Calculated properties

At the r²SCAN level, Cu$_3$CaS$_3$(0001) in R-3, #148 shows a specific surface energy of 0.35 J/m².

According to r²SCAN, a neutral vacancy on the O sublattice in Ir$_2$Ba$_4$O$_9$ in P-62m, #189 has a vacancy-induced Δμ$_{tot}$ of 0.92 μB.

At the r²SCAN level, La5O2NS4 in C2/m shows a modulus of rigidity of 40 GPa and an E-modulus of 103 GPa.

At the r2SCAN0 level, AlSr$_{11}$Ba$_{24}$O$_{36}$ in Pm, #6 (remark: the magnetic order is undecided) shows a highest magnetic moment on any atom of 0.05 μB and a magnetic polarization J of 0.01 T.

At the r2SCAN with the RPA's correction level, a neutral Zn vacancy in ilmenite-type ZnGeO3 in R-3 shows a RPA-corrected zinc vacancy formation energy of 7.40 eV.

At the DD-r2SCANH with spin-orbit coupling level, caesium hexahydroperoxostannate in P-3, #147 shows a calculated bandgap energy of 7.25 eV.

At the r²SCAN level, TiPb$_3$O$_5$ in Pmmn, #59 shows a density of 8.26 g/cm³, a formation energy with respect to competing phases of 10 meV per atom and a cohesion energy of 5.00 eV atom⁻¹.

At the r2SCAN+rVV10 level, Bi$_2$Sb$_2$S$_3$ in R-3m, #166 shows a net magnetization of 0.00 μ_B/atom.

At the DD-RSH-CAM with spin-orbit coupling level, ditin trioxide in R-3, #148 shows a calculated smallest vertical gap relative to the band gap E$_g$, both from DD-RSH-CAM of 0.35 eV.

According to r²SCAN, FeAlGe in I4mm has a density of 6.58 g/cm³, a formation energy with respect to competing phases of 121 meV per atom, a cohesion energy of 4.09 eV atom⁻¹ and a DOS(E$_F$) of 0.23 per eV per atom.

According to r²SCAN, Ti$_8$O$_{15}$ in P-1, #2 (remark: the magnetic order is undecided) has a net magnetization of 0.04 μ_B/atom.

At the r²SCAN level, In$_2$Ir$_2$O$_8$H in P1, #1 shows a ΔH$_f$ of -1.22 eV atom⁻¹.